DFT results

HSE06 predicts that monoclinic NiCo3(PO4)4 [Pm] has a theoretical band-gap energy of 1.7 eV.